HSE06 hybrid DFT gives WIr8 (I4/mmm) a formation energy per atom of -0.20 eV atom⁻¹.